Calculations on Sc substituting for Zr (13-fold site) in Co2Zr3Si4 (C2/m) (1 in 9) with PBEsol yield an electronic DOS in a window of about ±0.4 eV centered on the Fermi energy of 0.590 states/eV per atom. With r²SCAN+SOC, we obtain for La$_{2}$IrPt$_{3}$Ga$_{4}$ (C222) an electronic DOS in a window of about ±0.4 eV centered on the Fermi energy of 0.516 states/eV per atom. With AM05, we obtain for TiCoGe (P31m) an electronic DOS in a window of about ±0.4 eV centered on the Fermi energy of 0.797 states/eV per atom and a maximum local spin moment of 0.000 Bohr magnetons. With OFR2, we obtain for sulfur-site phosphorus (P$_\text{S}$) (site 4 of 7) in NbW$_{3}$S$_{7}$Te (P3m1) (1 of 21 replaced) an electronic DOS in a window of about ±0.4 eV centered on the Fermi energy of 0.351 states/eV per atom. With HSE06, we obtain for Bi substituting for Te (4-fold site) in Sc4GeTe4 (C2/m) (1 in 24) an electronic DOS in a window of about ±0.4 eV centered on the Fermi energy of 0.124 states/eV per atom. With r2SCAN, we obtain for the neutral arsenic vacancy (V$_\text{As}$) (site 2 of 2) in Y$_{4}$BiAs$_{2}$Se (P2/m) (periodic cell with 32 atoms) an electronic DOS in a window of about ±0.4 eV centered on the Fermi energy of 0.311 states/eV per atom. Calculations on VRh3 (Pm-3m) with optB86b-vdW yield an electronic DOS in a window of about ±0.4 eV centered on the Fermi energy of 0.775 states/eV per atom. With r²SCAN+rVV10+SOC, we obtain for TaSn2S3Se3 (P3m1) an electronic DOS in a window of about ±0.4 eV centered on the Fermi energy of 0.234 states/eV per atom.